DFT results

* lead mercury sulfide (PbHgS2) (Pmc2_1): HSE03 computed direct gap E_g,dir 1.956 eV
* vanadium molybdenum oxide (V2MoO8) (Cmm2), +2% (001) biaxial strain, out-of-plane dimension fixed: HSE12 computed direct gap E_g,dir 2.972 eV
* SiBr4 (I-42m): LDA (VWN) computed direct gap E_g,dir 4.236 eV
* sodium lithium beryllium antimonide (NaLiBe2Sb2) (P-3m1), +1.2% [11-20] uniaxial strain: DD-RSH-CAM computed direct gap E_g,dir 2.018 eV